Relaxed structures from a DFT study of interstitial V at the 90° Shockley partial in Si (Fd-3m)

They can include metastable forms and reference structures, such as a clean host or a free molecule. Learned potentials proposed many of the starting structures, and made any amorphous part.

The defect in the dipole's cell (Si576V, charge +1, net moment 4 μB), relaxed in r2SCAN:
577
Lattice="18.8433 -18.9121 -0.0004 21.0148 18.9121 -0.0003 0 0 15.3992" pbc="T T T"
Si 16.456 -12.988 0.048
Si 23.081 -12.993 0.046
Si 18.672 -12.201 0.04
Si 25.254 -12.162 0.038
Si 11.929 -9.85 0.033
Si 14.168 -9.049 0
Si 9.706 -5.787 0.048
Si 30.718 5.795 0.044
Si 32.949 6.663 0.05
Si 26.256 9.061 0.002
Si 28.495 9.859 0.033
Si 15.173 12.168 0.035
Si 21.755 12.213 0.04
Si 17.345 13.002 0.042
Si 23.97 12.999 0.049
Si 21.006 -16.152 0.103
Si 16.557 -15.348 0.091
Si 7.475 -6.654 0.053
Si 9.695 -3.371 0.069
Si 31.788 -2.881 0.121
Si 5.068 -2.748 0.11
Si 35.36 2.758 0.104
Si 8.646 2.897 0.129
Si 30.731 3.376 0.059
Si 4.339 3.567 0.103
Si 17.246 15.354 0.097
Si 23.872 15.359 0.094
Si 19.422 16.163 0.1
Si 37.946 -0.392 0.189
Si 2.481 0.403 0.195
Si 35.688 0.403 0.249
Si 4.738 -0.392 0.262
Si 31.309 -0.603 0.476
Si 9.088 0.619 0.533
Si 29.045 -0.61 1.441
Si 11.357 0.629 1.424
Si 15.737 -0.396 1.692
Si 26.363 -5.912 1.842
Si 26.44 -3.568 1.8
Si 13.146 -3.474 1.824
Si 19.899 -3.545 1.825
Si 28.653 -2.892 1.805
Si 15.446 -2.741 1.82
Si 22.138 -2.74 1.816
Si 22.356 -0.389 1.779
Si 17.997 0.397 1.757
Si 24.588 0.433 1.785
Si 18.28 2.746 1.816
Si 24.962 2.771 1.83
Si 11.774 2.911 1.785
Si 27.269 3.482 1.829
Si 13.988 3.596 1.803
Si 20.514 3.554 1.83
Si 14.052 5.934 1.843
Si 15.293 -9.839 1.929
Si 21.945 -9.844 1.918
Si 28.522 -9.801 1.869
Si 17.525 -9.056 1.918
Si 24.141 -9.037 1.908
Si 30.745 -6.795 1.868
Si 17.556 -6.693 1.876
Si 24.162 -6.692 1.869
Si 13.083 -5.854 1.879
Si 19.789 -5.903 1.868
Si 20.628 5.913 1.867
Si 27.337 5.864 1.881
Si 16.257 6.704 1.865
Si 22.86 6.705 1.878
Si 9.685 6.796 1.862
Si 16.282 9.048 1.906
Si 22.898 9.068 1.918
Si 11.907 9.802 1.868
Si 25.13 9.849 1.931
Si 18.477 9.855 1.917
Si 17.695 -16.142 2.024
Si 19.892 -15.349 2.019
Si 13.09 -13.018 1.98
Si 19.786 -12.993 1.971
Si 15.318 -12.21 1.967
Si 21.983 -12.198 1.964
Si 10.814 -9.026 1.959
Si 10.826 -6.621 1.961
Si 32.92 -5.979 1.963
Si 6.319 -5.886 1.983
Si 32.865 -3.646 2.035
Si 6.246 -3.513 2.022
Si 34.994 -2.757 2.032
Si 8.466 -2.648 2.03
Si 31.956 2.655 2.021
Si 5.437 2.768 2.038
Si 34.179 3.522 2.015
Si 7.566 3.66 2.042
Si 7.507 5.991 1.969
Si 29.596 6.627 1.958
Si 29.61 9.033 1.959
Si 18.443 12.209 1.962
Si 25.107 12.22 1.969
Si 20.64 13.005 1.971
Si 20.535 15.36 2.018
Si 22.733 16.152 2.026
Si 1.41 -0.4 2.112
Si 39.015 0.41 2.108
Si 34.611 -0.413 2.191
Si 5.806 0.422 2.211
Si 8.085 -0.311 2.393
Si 32.322 0.312 2.352
Si 12.37 -0.304 3.42
Si 28.033 0.321 3.433
Si 25.747 -0.397 3.619
Si 14.662 0.406 3.592
Si 29.658 -3.749 3.746
Si 16.55 -3.54 3.749
Si 23.199 -3.532 3.748
Si 18.812 -2.752 3.748
Si 25.418 -2.738 3.72
Si 12.024 -2.646 3.742
Si 19.059 -0.399 3.695
Si 21.303 0.416 3.709
Si 14.994 2.749 3.72
Si 28.396 2.659 3.746
Si 17.215 3.54 3.745
Si 10.771 3.758 3.736
Si 18.637 -9.842 3.848
Si 25.225 -9.824 3.837
Si 14.168 -9.048 3.85
Si 20.851 -9.05 3.838
Si 27.42 -9.044 3.79
Si 14.196 -6.667 3.809
Si 20.881 -6.692 3.798
Si 27.424 -6.722 3.77
Si 29.645 -6.053 3.774
Si 16.45 -5.903 3.796
Si 23.095 -5.888 3.788
Si 21.597 2.765 3.753
Si 23.857 3.56 3.761
Si 17.322 5.896 3.785
Si 23.967 5.921 3.799
Si 10.779 6.063 3.775
Si 12.998 6.738 3.773
Si 19.536 6.701 3.797
Si 26.224 6.678 3.811
Si 13.004 9.057 3.795
Si 19.571 9.06 3.836
Si 15.199 9.836 3.835
Si 21.786 9.854 3.847
Si 16.555 -15.348 3.94
Si 16.455 -12.989 3.897
Si 23.082 -12.991 3.895
Si 18.67 -12.202 3.89
Si 25.254 -12.158 3.887
Si 11.929 -9.849 3.882
Si 7.475 -6.655 3.902
Si 9.706 -5.787 3.898
Si 9.695 -3.371 3.919
Si 30.729 3.38 3.912
Si 30.718 5.796 3.895
Si 32.949 6.665 3.9
Si 26.256 9.059 3.851
Si 28.495 9.858 3.883
Si 15.172 12.17 3.883
Si 21.755 12.213 3.889
Si 17.344 13.003 3.892
Si 23.971 12.998 3.899
Si 17.246 15.355 3.948
Si 23.873 15.358 3.943
Si 21.007 -16.151 3.952
Si 31.782 -2.883 3.971
Si 5.069 -2.748 3.959
Si 37.941 -0.393 4.037
Si 2.483 0.404 4.042
Si 35.357 2.758 3.952
Si 8.646 2.897 3.979
Si 4.34 3.568 3.952
Si 19.422 16.163 3.951
Si 4.739 -0.392 4.111
Si 35.679 0.402 4.095
Si 31.33 -0.605 4.359
Si 9.088 0.619 4.383
Si 29.066 -0.617 5.279
Si 11.357 0.628 5.275
Si 15.732 -0.396 5.545
Si 28.65 -2.897 5.639
Si 22.402 -0.385 5.612
Si 17.989 0.398 5.611
Si 24.66 0.415 5.551
Si 11.774 2.91 5.635
Si 28.519 -9.792 5.714
Si 30.74 -6.788 5.71
Si 17.557 -6.692 5.726
Si 24.164 -6.694 5.716
Si 13.084 -5.854 5.729
Si 19.79 -5.901 5.717
Si 26.368 -5.923 5.693
Si 26.436 -3.586 5.651
Si 13.148 -3.474 5.674
Si 19.897 -3.542 5.678
Si 15.449 -2.742 5.67
Si 22.131 -2.734 5.668
Si 18.278 2.746 5.668
Si 24.971 2.758 5.672
Si 27.273 3.487 5.678
Si 13.988 3.596 5.653
Si 20.513 3.555 5.681
Si 14.052 5.934 5.694
Si 20.627 5.914 5.718
Si 27.339 5.866 5.732
Si 16.258 6.703 5.714
Si 22.859 6.708 5.728
Si 9.683 6.802 5.71
Si 11.904 9.808 5.715
Si 13.092 -13.015 5.83
Si 19.786 -12.993 5.821
Si 15.319 -12.208 5.817
Si 21.983 -12.198 5.813
Si 15.294 -9.838 5.779
Si 21.946 -9.844 5.768
Si 17.525 -9.055 5.767
Si 10.815 -9.024 5.809
Si 24.142 -9.038 5.757
Si 10.827 -6.62 5.811
Si 32.919 -5.981 5.812
Si 6.319 -5.886 5.833
Si 7.506 5.993 5.818
Si 29.597 6.631 5.808
Si 16.283 9.046 5.754
Si 29.61 9.035 5.808
Si 22.897 9.069 5.768
Si 25.131 9.847 5.782
Si 18.478 9.854 5.766
Si 18.445 12.208 5.809
Si 25.108 12.218 5.819
Si 20.642 13.004 5.819
Si 17.696 -16.141 5.872
Si 19.893 -15.348 5.868
Si 32.863 -3.649 5.882
Si 6.245 -3.514 5.871
Si 34.992 -2.757 5.882
Si 8.466 -2.648 5.88
Si 31.961 2.66 5.872
Si 5.437 2.769 5.887
Si 34.182 3.525 5.865
Si 7.566 3.662 5.891
Si 20.539 15.359 5.866
Si 22.735 16.153 5.874
Si 1.413 -0.399 5.958
Si 34.621 -0.411 6.048
Si 39.021 0.412 5.951
Si 5.805 0.422 6.06
Si 8.085 -0.311 6.242
Si 32.337 0.322 6.22
Si 12.368 -0.304 7.271
Si 28.059 0.32 7.285
Si 25.767 -0.399 7.428
Si 14.66 0.406 7.444
Si 19.071 -0.399 7.538
Si 21.323 0.414 7.538
Si 27.421 -9.046 7.643
Si 20.883 -6.69 7.646
Si 27.426 -6.725 7.623
Si 29.646 -6.053 7.624
Si 16.452 -5.902 7.646
Si 23.097 -5.886 7.635
Si 29.657 -3.749 7.585
Si 16.551 -3.539 7.602
Si 23.203 -3.53 7.594
Si 18.814 -2.751 7.601
Si 25.423 -2.737 7.566
Si 12.023 -2.646 7.591
Si 14.993 2.749 7.571
Si 28.405 2.661 7.593
Si 21.603 2.765 7.601
Si 17.214 3.541 7.596
Si 23.863 3.561 7.598
Si 10.771 3.759 7.584
Si 17.322 5.897 7.636
Si 23.969 5.921 7.646
Si 10.778 6.064 7.622
Si 12.997 6.74 7.622
Si 19.536 6.702 7.647
Si 13.003 9.06 7.641
Si 16.458 -12.987 7.747
Si 23.082 -12.991 7.744
Si 18.673 -12.201 7.739
Si 25.255 -12.158 7.737
Si 11.93 -9.847 7.732
Si 18.638 -9.841 7.697
Si 25.225 -9.824 7.686
Si 14.17 -9.047 7.7
Si 20.853 -9.048 7.687
Si 14.197 -6.666 7.659
Si 9.706 -5.787 7.748
Si 30.721 5.801 7.744
Si 26.228 6.674 7.663
Si 32.952 6.667 7.749
Si 19.571 9.06 7.687
Si 26.257 9.056 7.703
Si 15.201 9.831 7.682
Si 21.785 9.854 7.698
Si 28.495 9.858 7.733
Si 15.175 12.164 7.727
Si 21.755 12.214 7.739
Si 17.347 13 7.74
Si 23.971 12.999 7.749
Si 21.007 -16.151 7.801
Si 16.559 -15.346 7.79
Si 7.475 -6.655 7.752
Si 9.695 -3.371 7.769
Si 31.785 -2.887 7.821
Si 5.068 -2.748 7.809
Si 35.363 2.761 7.801
Si 8.645 2.898 7.828
Si 30.735 3.387 7.761
Si 4.34 3.568 7.802
Si 17.253 15.352 7.792
Si 23.873 15.359 7.792
Si 19.427 16.162 7.798
Si 37.958 -0.392 7.882
Si 2.482 0.404 7.891
Si 35.706 0.407 7.937
Si 4.739 -0.392 7.96
Si 31.34 -0.609 8.215
Si 9.087 0.62 8.233
Si 29.069 -0.619 9.146
Si 11.355 0.63 9.125
Si 24.638 0.446 9.325
Si 15.739 -0.396 9.393
Si 26.366 -5.917 9.543
Si 26.442 -3.576 9.499
Si 13.146 -3.473 9.524
Si 19.903 -3.542 9.53
Si 28.654 -2.896 9.482
Si 15.446 -2.741 9.519
Si 22.143 -2.739 9.52
Si 22.393 -0.388 9.458
Si 18 0.397 9.456
Si 18.281 2.746 9.516
Si 24.976 2.779 9.519
Si 11.773 2.911 9.484
Si 27.286 3.474 9.533
Si 13.987 3.597 9.503
Si 20.516 3.554 9.528
Si 14.052 5.935 9.542
Si 15.295 -9.836 9.629
Si 21.946 -9.844 9.617
Si 28.522 -9.799 9.561
Si 17.527 -9.054 9.617
Si 24.142 -9.038 9.606
Si 30.743 -6.787 9.558
Si 17.558 -6.691 9.576
Si 24.163 -6.693 9.564
Si 13.084 -5.854 9.579
Si 19.792 -5.901 9.567
Si 20.628 5.913 9.567
Si 27.344 5.86 9.585
Si 16.257 6.704 9.565
Si 22.861 6.706 9.576
Si 9.685 6.797 9.559
Si 16.282 9.047 9.605
Si 22.898 9.068 9.618
Si 11.905 9.808 9.565
Si 25.13 9.849 9.63
Si 18.478 9.855 9.616
Si 17.697 -16.141 9.722
Si 19.894 -15.348 9.718
Si 13.096 -13.012 9.68
Si 19.787 -12.992 9.671
Si 15.322 -12.206 9.666
Si 21.984 -12.198 9.663
Si 10.815 -9.024 9.659
Si 10.827 -6.619 9.661
Si 32.926 -5.991 9.658
Si 6.319 -5.885 9.683
Si 32.881 -3.663 9.719
Si 6.245 -3.513 9.721
Si 35.004 -2.76 9.726
Si 8.466 -2.648 9.73
Si 31.969 2.669 9.718
Si 5.437 2.769 9.737
Si 34.19 3.53 9.715
Si 7.565 3.661 9.741
Si 7.507 5.992 9.667
Si 29.6 6.631 9.659
Si 29.611 9.036 9.659
Si 18.444 12.208 9.66
Si 25.107 12.22 9.668
Si 20.641 13.004 9.67
Si 20.538 15.36 9.717
Si 22.734 16.153 9.725
Si 1.415 -0.399 9.81
Si 39.023 0.412 9.804
Si 34.655 -0.411 9.883
Si 5.804 0.422 9.91
Si 32.389 0.336 10.036
Si 8.084 -0.311 10.092
Si 12.37 -0.304 11.119
Si 25.701 -0.334 11.213
Si 28.079 0.309 11.166
Si 14.663 0.407 11.291
Si 29.673 -3.744 11.417
Si 16.548 -3.539 11.45
Si 18.81 -2.75 11.447
Si 25.423 -2.74 11.416
Si 12.023 -2.646 11.441
Si 19.076 -0.399 11.388
Si 21.331 0.416 11.392
Si 14.994 2.75 11.419
Si 17.215 3.541 11.444
Si 10.771 3.758 11.435
Si 18.637 -9.842 11.547
Si 25.226 -9.825 11.535
Si 27.424 -9.055 11.49
Si 14.17 -9.047 11.55
Si 20.853 -9.05 11.537
Si 14.197 -6.667 11.509
Si 20.881 -6.691 11.497
Si 27.437 -6.734 11.458
Si 29.653 -6.051 11.475
Si 16.451 -5.902 11.495
Si 23.097 -5.891 11.485
Si 23.201 -3.535 11.459
Si 28.412 2.656 11.462
Si 21.604 2.766 11.451
Si 23.863 3.558 11.452
Si 17.322 5.897 11.485
Si 23.97 5.92 11.496
Si 10.778 6.063 11.473
Si 12.997 6.739 11.472
Si 19.536 6.702 11.496
Si 26.226 6.68 11.509
Si 13.003 9.059 11.491
Si 19.571 9.06 11.537
Si 15.2 9.833 11.535
Si 21.785 9.854 11.548
Si 16.56 -15.347 11.64
Si 16.457 -12.988 11.597
Si 23.082 -12.992 11.594
Si 18.672 -12.201 11.59
Si 25.255 -12.159 11.586
Si 11.931 -9.847 11.583
Si 7.475 -6.654 11.602
Si 9.706 -5.787 11.597
Si 9.695 -3.371 11.619
Si 30.741 3.383 11.614
Si 30.722 5.8 11.594
Si 32.953 6.666 11.6
Si 26.256 9.061 11.55
Si 28.495 9.86 11.583
Si 15.174 12.166 11.582
Si 21.755 12.213 11.589
Si 17.346 13.001 11.591
Si 23.97 12.999 11.599
Si 17.249 15.353 11.646
Si 23.872 15.359 11.643
Si 19.424 16.163 11.65
Si 21.007 -16.151 11.652
Si 31.808 -2.906 11.654
Si 5.068 -2.748 11.659
Si 37.956 -0.392 11.735
Si 2.482 0.404 11.743
Si 35.364 2.76 11.652
Si 8.645 2.897 11.678
Si 4.34 3.568 11.652
Si 4.739 -0.392 11.811
Si 35.703 0.405 11.793
Si 31.413 -0.615 12.005
Si 9.088 0.619 12.083
Si 11.357 0.629 12.974
Si 29.229 -0.582 13.068
V 26.791 -1.167 13.215
Si 15.738 -0.395 13.24
Si 22.392 -0.394 13.315
Si 17.998 0.398 13.304
Si 24.634 0.444 13.254
Si 11.774 2.91 13.334
Si 28.522 -9.798 13.415
Si 30.745 -6.79 13.411
Si 17.555 -6.693 13.426
Si 24.15 -6.701 13.417
Si 26.374 -5.987 13.397
Si 13.084 -5.853 13.429
Si 19.788 -5.903 13.417
Si 26.47 -3.661 13.354
Si 13.147 -3.473 13.374
Si 19.887 -3.545 13.377
Si 28.733 -2.929 13.358
Si 15.447 -2.741 13.368
Si 22.122 -2.739 13.367
Si 18.28 2.746 13.365
Si 24.977 2.779 13.374
Si 27.278 3.496 13.378
Si 13.988 3.596 13.352
Si 20.515 3.555 13.378
Si 14.052 5.934 13.392
Si 20.628 5.914 13.417
Si 27.34 5.875 13.43
Si 16.257 6.704 13.415
Si 22.861 6.705 13.426
Si 9.685 6.797 13.41
Si 11.906 9.806 13.415
Si 13.093 -13.017 13.53
Si 19.786 -12.993 13.521
Si 15.319 -12.209 13.517
Si 21.984 -12.2 13.513
Si 15.293 -9.839 13.479
Si 21.944 -9.846 13.468
Si 17.525 -9.056 13.467
Si 10.815 -9.024 13.508
Si 24.143 -9.046 13.458
Si 10.827 -6.619 13.51
Si 32.923 -5.984 13.513
Si 6.319 -5.886 13.533
Si 7.507 5.992 13.518
Si 29.6 6.632 13.508
Si 16.282 9.047 13.456
Si 29.611 9.036 13.508
Si 22.898 9.068 13.468
Si 25.13 9.849 13.48
Si 18.478 9.855 13.466
Si 18.444 12.209 13.511
Si 25.107 12.22 13.518
Si 20.641 13.004 13.52
Si 17.696 -16.141 13.574
Si 19.893 -15.349 13.569
Si 32.866 -3.653 13.584
Si 6.245 -3.513 13.571
Si 34.995 -2.758 13.579
Si 8.466 -2.648 13.58
Si 31.964 2.656 13.57
Si 5.437 2.769 13.588
Si 34.185 3.523 13.565
Si 7.566 3.66 13.591
Si 20.537 15.36 13.568
Si 22.734 16.153 13.575
Si 1.412 -0.399 13.662
Si 34.636 -0.41 13.737
Si 39.019 0.411 13.658
Si 5.804 0.422 13.761
Si 8.084 -0.311 13.943
Si 32.354 0.318 13.905
Si 12.37 -0.304 14.969
Si 28 0.33 15.014
Si 14.663 0.406 15.141
Si 19.07 -0.399 15.236
Si 21.321 0.416 15.244
Si 27.422 -9.061 15.345
Si 20.882 -6.688 15.346
Si 27.434 -6.741 15.341
Si 29.652 -6.07 15.33
Si 16.45 -5.903 15.345
Si 23.099 -5.884 15.339
Si 29.669 -3.769 15.33
Si 16.547 -3.54 15.3
Si 23.207 -3.525 15.281
Si 18.808 -2.751 15.3
Si 25.433 -2.717 15.259
Si 12.023 -2.646 15.291
Si 25.673 -0.307 15.263
Si 14.994 2.749 15.269
Si 28.393 2.665 15.289
Si 21.6 2.766 15.3
Si 17.215 3.541 15.294
Si 23.86 3.557 15.305
Si 10.771 3.758 15.285
Si 17.322 5.897 15.335
Si 23.969 5.919 15.347
Si 10.779 6.063 15.323
Si 12.998 6.739 15.322
Si 19.536 6.702 15.346
Si 13.004 9.059 15.342
Si 18.638 -9.841 15.397
Si 25.224 -9.828 15.389
Si 20.854 -9.047 15.388
Si 14.195 -6.668 15.358
Si 26.225 6.68 15.361
Si 19.571 9.06 15.387
Si 15.2 9.834 15.385
Si 21.785 9.854 15.397
